Simulation summary

Calculations on a neutral Ti-site vacancy (VTi) (site 1 of 2) in Ti5TaIr2 in P-4m2, tetragonal (32-atom cell, from the pure elements) with r²SCAN+SOC (remark: doubtful: it includes the strain energy of another functional's geometry) yield a defect formation energy of 2.89 eV.
With r2SCAN, we obtain for AgAlSiSe4 in I-4, tetragonal a bulk elastic modulus of 38 GPa.
With optPBE-vdW, we obtain for the LaPTe (010) surface in Pnma, orthorhombic (10.1 Å film) (remark: doubtful: it includes the strain energy of another functional's geometry) a surface energy σ of 0.88 J m-2.
Calculations on the (010) surface of Nb8Fe in Fmmm (9.7 Å film) with r2SCAN yield a surface energy σ of 2.39 J m-2.
Calculations on Zn3As2O8 in P-1, triclinic with SCAN+rVV10 yield a theoretical energy gap of 2.54 eV.
With HSE12s, we obtain for the ScAlO3 (010) surface in P2_1/m, monoclinic (11.3 Å film) a theoretical energy gap of 5.12 eV.
With r2SCAN, we obtain for the MoRh2 (001) surface in Pnma, orthorhombic (12.3 Å film) a D(E) averaged from about 0.2 eV below to about 0.2 eV above EF of 0.707 states/eV per atom.
With r2SCAN, we obtain for neutral antisite Mg on the Si sublattice (MgSi) in Mg2Rh2Si in P4/mbm, tetragonal (40-atom cell, from the pure elements) a defect formation energy of 1.23 eV.
Calculations on a neutral Ge vacancy (site 2 of 2) in Ge3SiC4 in P-6m2 (32-atom cell) with r²SCAN+rVV10 yield a total spin moment per cell of 4 Bohr magnetons and a highest spin magnetic moment among all atomic sites of 0.520 Bohr magnetons.
Calculations on the Nb4NiInC2 (11-20) surface in P-6m2, hexagonal (4.7 Å film) with HISS yield a work function Φ of 3.94 eV.
Calculations on a La atom occupying a Sr lattice site (LaSr) (next to 3 Mg and 9 Sr) in Sr5Mg in R32, rhombohedral (1 in 20) with PBEsol yield a D(E) averaged from about 0.4 eV below to about 0.4 eV above EF of 1.337 states/eV per atom.
With r²SCAN+D3(BJ), we obtain for the GaAs (100) surface in P4_2/mnm, tetragonal (13.8 Å film) an IP of 5.27 eV. Experiment gives GaAs (F-43m) an ionisation energy of 5.54 eV ((100) face, average over various surface reconstructions).